Computed values

At the r²SCAN level, Ca₅MgNi₄ in C2/m shows a partial DOS of Ca 3d states at EF per eV and Ca atom of 0.42 and a partial DOS of Ni 3d states at EF per eV and Ni atom of 0.65.

At the r²SCAN level, Sm₂CF₂ in P3̄m1 shows a nearest-neighbour Sm–F distance of 2.45 Å and a nearest-neighbour Sm–C distance of 2.59 Å.

At the r²SCAN level, La₂Cu(SeO₃)₄ in P2₁/c shows an electron DOS mass mde of 19 m0, an effective density of states at the conduction band edge at 300 K of 2e+21 per cm³, an energy difference from the first conduction band to the next with the same spin of 2.09 eV, a mh of 28 m0, a DOS effective mass m*_DOS (holes) of 15 m0 and an effective valence band density of states (300 K) of 1.4e+21 per cm³.

At the r²SCAN level, the 193Ir nuclear gamma resonance (NGR) spectrum of CsNiIrF₆ in Imma shows a δIS (Ir, rel. to Ir metal) of -3.06 mm/s.